Calculated properties

- TlFeSbF6 (P1): r2SCAN+U ΔE to next VB (same spin) 1.47 eV, separation of the valence-band edges of the two spin channels 1.23 eV
- Ag2 Co1 I4 (I-42m, tetragonal): r2SCAN+U+rVV10 ΔE to next VB (same spin) 0.00 eV
- MgMnCm2O6 (P21/c): r2SCAN+U ΔE to next VB (same spin) 0.00 eV
- NaNiH3 (Pm-3m): r2SCAN ΔE to next VB (same spin) 0.00 eV
- MnHCl3 (P-1): r2SCAN+U+rVV10 ΔE to next VB (same spin) 0.08 eV
- As2 Ca1 Ni1 O7 (P21/c, monoclinic): r2SCAN+U ΔE to next VB (same spin) 0.00 eV
- BaCo2Sn2O7 (C2/m): r2SCAN+U ΔE to next VB (same spin) 0.06 eV
- BaAgCd2F8 (P-1): r2SCAN ΔE to next VB (same spin) 0.75 eV
- Ag1 F6 K2 Na1 (Fm-3m, cubic): r2SCAN ΔE to next VB (same spin) 0.00 eV
- Ag1 O8 Te1 Zr2 (C2/m, monoclinic): r2SCAN ΔE to next VB (same spin) 0.08 eV
- RbTl2UBr6 (R3): r2SCAN+U ΔE to next VB (same spin) 0.00 eV, separation of the valence-band edges of the two spin channels 1.87 eV
- Cl3 Ni1 Tl1 (P63/mmc, hexagonal): r2SCAN+U ΔE to next VB (same spin) 0.00 eV
- monoclinic TcO2: r2SCAN ΔE to next VB (same spin) 0.00 eV
- K2Rh2USe6 (C2/m): r2SCAN+rVV10 ΔE to next VB (same spin) 0.01 eV
- MgInUCl6 (P-31c): r2SCAN+U ΔE to next VB (same spin) 0.00 eV, separation of the valence-band edges of the two spin channels 1.63 eV
- Tl2VCl5 (P4/mmm): r2SCAN+U+rVV10 ΔE to next VB (same spin) 0.00 eV